When monoclinic Zr3GeSi2N8 [Pm] is calculated with PBEsol, the mean distance d_avg of the 4 nearest atoms from the Zr site is 2.032 Å.
We ran PBEsol on monoclinic ZrSi3O8 [C2] and found that its mean distance d_avg of the 4 nearest atoms from the Zr site is 1.949 Å.
We ran PBE on monoclinic ZrSiO4 [C2] and found that its mean distance d_avg of the 4 nearest atoms from the Zr site is 1.959 Å.
We ran PBEsol on monoclinic ZrSi2N4 [P21/m] and found that its mean distance d_avg of the 4 nearest atoms from the Zr site is 2.053 Å.
We ran PBEsol on monoclinic ordered ZrS0.5Se1.5 [C2] and found that its mean distance d_avg of the 4 nearest atoms from the Zr site is 2.496 Å.